First-principles data

AuMg₄Ba₂Ge₃ (P4̄m2)
functional: r2SCAN meta-GGA
quadrupole coupling size (Au): 455 MHz
highest NQR line (Au): 228 MHz

anorpiment (As₂S₃) (P1̄), n-type carriers
functional: HSE06 + spin-orbit coupling
Seebeck coefficient at 300 K (doping 1e+18 per cm³): -564 μV/K
Seebeck coefficient at 300 K (doping 1e+21 per cm³): -43 μV/K

GaAs, substitutional palladium impurity at the gallium site, defect formation energy minimized over growth conditions
functional: r2SCAN with HSE06 band edges
formation energy with Fermi level at valence band top (charge -1): 2.53 eV
formation energy with Fermi level at valence band top (charge -2): 3.60 eV
formation energy with Fermi level at valence band top (charge -3): 5.36 eV

Fe₃Mg₂Ge (P6₃/mmc)
functional: r2SCAN + spin-orbit coupling
magnetic anisotropy constant: -1.97 MJ/m³
magnetic anisotropy energy: -0.37 meV per magnetic atom

MnPaH₅ (Immm)
functional: HSE06 hybrid DFT
sizes of the largest moments within atomic spheres (Pa): 0.78 μB

PtTaGe (Pnma)
functional: r2SCAN meta-GGA
field gradient's asymmetry (Ta): 0.50
field gradient Vzz (Pt): -7.33 ×10²¹ V/m²
field gradient's asymmetry (Pt): 0.35

Al₆Sr₂O₁₁ (Pnnm), hole-type charge carriers
functional: r2SCAN + spin-orbit coupling
remark: The holes are so heavy that they may hop rather than move in bands, which the calculation assumes
Seebeck coefficient at 600 K (doping 1e+18 per cm³): 713 μV/K
Seebeck coefficient at 600 K (doping 1e+19 per cm³): 514 μV/K
Seebeck coefficient at 600 K (doping 1e+20 per cm³): 314 μV/K
Seebeck coefficient at 600 K (doping 1e+21 per cm³): 99 μV/K

AlLiSe₂ (Pna2₁)
functional: r2SCAN meta-GGA
refractive indices for light polarised (along a): 2.144
refractive indices for light polarised (along c): 2.151

AgCu₂MgO₁₀Se₂ (P1)
functional: r2SCAN+U
magnetic moment: 0.00 μB per atom

LaY2Sb2 (P4/mbm)
functional: r2SCAN+rVV10
mean Bader basin volume (La): 30.6 Å³
mean Bader basin volume (Y): 18.9 Å³
mean Bader basin volume (Sb): 39.0 Å³

normal spinel TiMg₂O₄ (Fd3̄m), oxygen interstitial, defect formation energy minimized over growth conditions
functional: r2SCAN with HSE06 band edges
formation energy with Fermi level at valence band top (charge +2): 0.92 eV

1L BiOCl on an Ag (111) electrode
functional: r2SCAN+rVV10 with HSE06 band edges
remark: this method failed a lab check: a barrier's change between two contacts, against spectra
electron barrier: -0.381 eV